First-principles data

compound & case & method & remark & result \\
\hline
(110) surface of molybdenum with a 2×1 superstructure of oxygen in threefold hollows at half-monolayer coverage & C atom (bonded to 2 H, C and S) of intact adsorbed BuSH, surface concentration Γ = 0.89 nm⁻² & RPBE ΔSCF on r2SCAN+rVV10 geometries & not checked against measurements; at best metastable, as a reacted form is lower & core-level C 1s binding-energy shift (relative to C bonded to 2 H, C and S in gaseous BuSH, after adding the adsorbate-free surface's work function) -1.05 eV \\
Ir(111)-(2×2) with 0.25 ML of O in fcc sites & C atom (bonded to 3 H and C; one of 2 alike) of intact adsorbed acetone, surface concentration Γ = 0.98 nm⁻² & PBEsol ΔSCF on r2SCAN+rVV10 geometries & not checked against measurements & core-level C 1s binding-energy shift (relative to C bonded to 3 H and C in gaseous acetone, after adding the adsorbate-free surface's work function) -0.72 eV \\
SiO2 layer on the 4H-SiC(11-20) surface & C atom (bonded to 1 C at 1.47 Å and 3 Si at 1.79 to 1.82 Å; bonded to the added C; 7.3 Å into the 4H-SiC from the interface) at interstitial C (charge -2; 6.5 Å into the 4H-SiC from the interface) in a stack & HSE06 ΔSCF & atoms' shifts narrowly missed their lab check; one small model of the interface & ΔE_B(C 1s) relative to the mean E_B inside the 4H-SiC without the defect -1.82 eV \\
Si (silicon) & carbon interstitial (C_i), charge 0, atom: C with 3 Si at 1.73 to 1.81 Å, part of the defect & r2SCAN ΔSCF & such values missed their lab check; one k-point can split like atoms by about 0.3 eV; r2SCAN's shift here is over 100% off that measured for like bonds & C 1s binding energy minus that of carbon substituting for silicon in charge state 0 -2.44 eV; initial-state term of ΔE_B(C 1s) (reference: C on the Si site, defect charge 0) -2.44 eV; final-state component of the C 1s CLS (vs. C_Si with q = 0) 0.00 eV \\